Relaxed structures from a DFT study of SiH4 adsorbed on Mo(110) precovered with 2.3 (Cp) per nm²

They can include metastable forms and reference structures, such as a clean host or a free molecule. Learned potentials proposed many of the starting structures, and made any amorphous part.

A slab (C20H24Mo100Si), relaxed in rev-vdW-DF2 with the first 50 atoms held:
145
Lattice="13.6343 0 0 -4.5448 12.8545 0 0 0 27.5" pbc="T T F"
Mo 0 0 6
Mo 2.727 0 6
Mo 5.454 0 6
Mo 8.181 0 6
Mo 10.907 0 6
Mo -0.909 2.571 6
Mo 1.818 2.571 6
Mo 4.545 2.571 6
Mo 7.272 2.571 6
Mo 9.998 2.571 6
Mo -1.818 5.142 6
Mo 0.909 5.142 6
Mo 3.636 5.142 6
Mo 6.363 5.142 6
Mo 9.089 5.142 6
Mo -2.727 7.713 6
Mo 0 7.713 6
Mo 2.727 7.713 6
Mo 5.454 7.713 6
Mo 8.181 7.713 6
Mo -3.636 10.284 6
Mo -0.909 10.284 6
Mo 1.818 10.284 6
Mo 4.545 10.284 6
Mo 7.272 10.284 6
Mo 0.909 1.286 8.226
Mo 3.636 1.286 8.226
Mo 6.363 1.286 8.226
Mo 9.089 1.286 8.226
Mo 11.816 1.286 8.226
Mo 0 3.856 8.226
Mo 2.727 3.856 8.226
Mo 5.454 3.856 8.226
Mo 8.181 3.856 8.226
Mo 10.907 3.856 8.226
Mo -0.909 6.427 8.226
Mo 1.818 6.427 8.226
Mo 4.545 6.427 8.226
Mo 7.272 6.427 8.226
Mo 9.999 6.427 8.226
Mo -1.818 8.998 8.226
Mo 0.909 8.998 8.226
Mo 3.636 8.998 8.226
Mo 6.363 8.998 8.226
Mo 9.089 8.998 8.226
Mo -2.727 11.569 8.226
Mo 0 11.569 8.226
Mo 2.727 11.569 8.226
Mo 5.454 11.569 8.226
Mo 8.181 11.569 8.226
Mo 2.745 0.012 10.445
Mo 10.913 0.008 10.427
Mo 4.533 2.599 10.437
Mo 7.263 2.56 10.444
Mo 0.895 5.122 10.438
Mo 9.095 5.163 10.445
Mo -2.696 7.711 10.438
Mo 2.72 7.703 10.408
Mo 4.532 10.265 10.447
Mo 9.991 10.272 10.444
Mo 5.47 0.005 10.465
Mo 1.811 2.571 10.46
Mo 9.979 2.58 10.475
Mo 12.714 2.556 10.452
Mo -1.815 5.136 10.461
Mo 6.384 5.127 10.455
Mo 3.627 5.16 10.461
Mo 0.02 7.711 10.461
Mo 5.47 7.697 10.463
Mo 8.18 7.729 10.465
Mo -0.93 10.299 10.455
Mo 1.798 10.293 10.463
Mo 7.251 10.296 10.476
Mo -4.53 12.84 10.475
Mo 3.655 12.839 10.476
Mo 9.09 1.272 12.544
Mo 5.419 3.852 12.546
Mo 4.601 6.411 12.535
Mo -1.81 8.965 12.546
Mo 0.874 9.046 12.535
Mo 8.168 11.565 12.544
Mo 3.614 1.276 12.618
Mo 6.375 1.282 12.551
Mo 11.814 1.282 12.553
Mo 0.014 3.876 12.632
Mo 9.996 6.402 12.619
Mo 3.656 9.026 12.58
Mo 9.083 9.009 12.551
Mo 0.941 1.251 12.675
Mo 8.147 3.828 12.703
Mo 2.689 3.888 12.668
Mo 10.863 3.876 12.676
Mo -0.866 6.401 12.67
Mo 7.312 6.434 12.713
Mo 1.851 6.475 12.663
Mo 6.326 8.982 12.714
Mo -2.742 11.53 12.703
Mo 2.724 11.529 12.714
Mo -0.007 11.61 12.713
Mo 5.475 11.598 12.715
C 3.767 0.113 14.648
C 1.161 4.189 14.64
C -0.068 5.061 14.643
C 8.843 6.154 14.647
C 4.724 9.229 14.638
C 3.492 10.1 14.639
C 2.546 0.992 14.658
C 2.322 5.114 14.715
C 10.08 5.294 14.657
C 0.417 6.462 14.724
C 1.378 0.083 14.753
C 9.609 3.891 14.753
C 7.691 5.225 14.751
C 5.882 10.148 14.761
C 3.972 11.499 14.761
C -1.272 11.571 14.752
C 8.176 3.876 14.94
C 1.851 6.469 14.901
C -2.706 11.58 14.94
C 5.406 11.501 14.951
H 3.298 4.811 15.105
H -0.194 7.276 15.129
H 0.411 0.4 15.157
H 4.627 0.425 15.249
H 10.23 3.084 15.157
H 6.723 5.529 15.161
H 8.851 7.068 15.248
H 4.708 8.312 15.236
H 2.632 9.779 15.237
H 6.842 9.833 15.184
H -0.664 10.759 15.161
H 3.355 12.299 15.184
H 2.576 1.886 15.287
H 1.146 3.308 15.289
H -0.896 4.75 15.287
H 10.912 5.619 15.288
H 7.619 3.076 15.425
H 2.416 7.263 15.386
H -3.274 10.79 15.427
H 5.964 12.289 15.453
H 4.671 2.787 16.593
H 5.103 5.087 17.229
Si 4.593 3.772 17.713
H 3.174 3.921 18.138
H 5.42 3.303 18.858

A slab (C20H24Mo100Si), relaxed in rev-vdW-DF2 with the first 50 atoms held:
145
Lattice="13.6343 0 0 -4.5448 12.8545 0 0 0 27.5" pbc="T T F"
Mo 0 0 6
Mo 2.727 0 6
Mo 5.454 0 6
Mo 8.181 0 6
Mo 10.907 0 6
Mo -0.909 2.571 6
Mo 1.818 2.571 6
Mo 4.545 2.571 6
Mo 7.272 2.571 6
Mo 9.998 2.571 6
Mo -1.818 5.142 6
Mo 0.909 5.142 6
Mo 3.636 5.142 6
Mo 6.363 5.142 6
Mo 9.089 5.142 6
Mo -2.727 7.713 6
Mo 0 7.713 6
Mo 2.727 7.713 6
Mo 5.454 7.713 6
Mo 8.181 7.713 6
Mo -3.636 10.284 6
Mo -0.909 10.284 6
Mo 1.818 10.284 6
Mo 4.545 10.284 6
Mo 7.272 10.284 6
Mo 0.909 1.286 8.226
Mo 3.636 1.286 8.226
Mo 6.363 1.286 8.226
Mo 9.089 1.286 8.226
Mo 11.816 1.286 8.226
Mo 0 3.856 8.226
Mo 2.727 3.856 8.226
Mo 5.454 3.856 8.226
Mo 8.181 3.856 8.226
Mo 10.907 3.856 8.226
Mo -0.909 6.427 8.226
Mo 1.818 6.427 8.226
Mo 4.545 6.427 8.226
Mo 7.272 6.427 8.226
Mo 9.999 6.427 8.226
Mo -1.818 8.998 8.226
Mo 0.909 8.998 8.226
Mo 3.636 8.998 8.226
Mo 6.363 8.998 8.226
Mo 9.089 8.998 8.226
Mo -2.727 11.569 8.226
Mo 0 11.569 8.226
Mo 2.727 11.569 8.226
Mo 5.454 11.569 8.226
Mo 8.181 11.569 8.226
Mo 2.746 0.013 10.446
Mo 10.912 0.006 10.426
Mo 4.533 2.599 10.439
Mo 7.263 2.563 10.444
Mo 0.895 5.122 10.44
Mo 9.095 5.163 10.446
Mo -2.697 7.711 10.438
Mo 2.721 7.704 10.41
Mo 4.532 10.265 10.449
Mo 9.993 10.273 10.443
Mo 5.472 0.007 10.464
Mo 1.811 2.571 10.461
Mo 9.979 2.579 10.477
Mo 12.714 2.555 10.452
Mo -1.815 5.135 10.46
Mo 6.385 5.128 10.455
Mo 3.627 5.16 10.459
Mo 0.02 7.711 10.458
Mo 5.471 7.695 10.463
Mo 8.181 7.732 10.465
Mo -0.929 10.3 10.453
Mo 1.797 10.294 10.462
Mo 7.252 10.297 10.476
Mo -4.53 12.839 10.476
Mo 3.656 12.84 10.476
Mo 9.09 1.273 12.543
Mo 5.418 3.855 12.544
Mo 4.602 6.41 12.536
Mo -1.808 8.963 12.543
Mo 0.874 9.046 12.535
Mo 8.169 11.565 12.544
Mo 3.611 1.275 12.618
Mo 6.376 1.283 12.55
Mo 11.816 1.283 12.552
Mo 0.014 3.877 12.633
Mo 9.996 6.402 12.613
Mo 3.657 9.028 12.58
Mo 9.082 9.009 12.551
Mo 0.945 1.251 12.679
Mo 8.149 3.829 12.711
Mo 2.687 3.887 12.67
Mo 10.866 3.88 12.679
Mo -0.867 6.401 12.67
Mo 7.314 6.434 12.713
Mo 1.85 6.475 12.666
Mo 6.324 8.983 12.715
Mo -2.742 11.528 12.704
Mo 2.726 11.528 12.714
Mo -0.007 11.611 12.709
Mo 5.476 11.6 12.717
C 3.762 0.106 14.641
C 1.168 4.198 14.638
C -0.066 5.068 14.64
C 10.091 5.29 14.646
C 8.858 6.159 14.642
C 4.731 9.24 14.636
C 3.497 10.112 14.635
C 2.53 0.977 14.653
C 2.327 5.125 14.721
C 0.416 6.471 14.724
C -1.268 11.562 14.747
C 1.37 0.056 14.755
C 9.615 3.889 14.76
C 7.704 5.232 14.757
C 5.889 10.16 14.762
C 3.979 11.51 14.761
C 1.85 6.477 14.904
C -2.701 11.559 14.942
C 8.184 3.883 14.951
C 5.411 11.511 14.954
H 3.298 4.822 15.125
H -0.197 7.283 15.129
H 0.401 0.366 15.16
H 4.616 0.423 15.248
H 10.234 3.084 15.168
H 6.737 5.542 15.167
H 8.875 7.073 15.246
H 4.714 8.326 15.24
H 2.641 9.791 15.239
H 6.849 9.845 15.185
H -0.651 10.755 15.153
H 3.361 12.31 15.183
H 2.555 1.866 15.289
H 1.151 3.317 15.286
H -0.89 4.755 15.29
H 10.929 5.615 15.269
H 7.625 3.087 15.438
H 2.413 7.276 15.383
H -3.261 10.76 15.425
H 5.971 12.302 15.451
H 10.884 6.949 17.636
H 9.628 4.87 17.769
Si 10.173 6.011 18.555
H 9.059 6.733 19.23
H 11.132 5.507 19.578
